[r²SCAN+rVV10, averaged at 300 K] Al2TaSbO8 [Imm2, no. 44]: average effective mass of holes = 1.64 m₀
[r²SCAN, without spin-orbit coupling, averaged at 300 K, over all directions] Ag32Cu15Ge2O4(PO4)15 [P1]: average effective mass of holes = 18.96 m₀
[a calculation of effective masses (r²SCAN on HSE06's structure, without spin-orbit coupling)] Ag4SnGe3P4H12I8Br4 [P1, no. 1]: average effective mass of holes = 0.54 m₀, hole effective mass in the lightest direction = 0.34 m₀, largest principal effective mass of holes = 1.26 m₀, m*_DOS,h = 0.56 m₀, energy separation to the next band at the valence band maximum = 0.52 eV, smallest energy separation to the next band among states near the valence band maximum = 0.42 eV
[r²SCAN, without spin-orbit coupling, averaged at 300 K, over all directions] Y2GeO5 [C2/c]: average effective mass of holes = 3.99 m₀